First-principles data

## Fe-Ir compound Fe3Ir13 (space group Im-3m)
r²SCAN results
shear modulus: 185 GPa
Young's modulus: 465 GPa

## V2Mo2O11 (space group R-3m)
r²SCAN results
shear modulus: 29 GPa
Young's modulus: 76 GPa

## gadolinium antimonide (Gd2Sb) (space group I4/mmm)
r²SCAN+rVV10 results
shear modulus: 27 GPa
Young's modulus: 70 GPa

## inverse trirutile Mn2TeO6 (space group P4_2/mnm)
r²SCAN results
shear modulus: 77 GPa
Young's modulus: 203 GPa

## cadmium beryllium selenide (CdBeSe2) (space group I-42d)
r²SCAN+rVV10 results
shear modulus: 29 GPa
Young's modulus: 77 GPa

## FeCo6Al5 (space group Cmmm)
r²SCAN results
shear modulus: 122 GPa
Young's modulus: 298 GPa

## grattarolaite (Fe3O3(PO4)) (space group R3m)
r²SCAN results
shear modulus: 54 GPa
Young's modulus: 144 GPa

## Ba3Mn2S6 (space group I4/mmm)
r²SCAN results
shear modulus: 23 GPa
Young's modulus: 59 GPa

## Pd2S3 (space group Cmcm)
r²SCAN+rVV10 results
shear modulus: 19 GPa
Young's modulus: 49 GPa

## Al8SiO14 (space group Pmc2_1)
r²SCAN results
shear modulus: 74 GPa
Young's modulus: 184 GPa

## B2 AlSc
r²SCAN results
shear modulus: 47 GPa
Young's modulus: 118 GPa

## TaCuSi (space group Pnma)
r²SCAN results
shear modulus: 108 GPa
Young's modulus: 276 GPa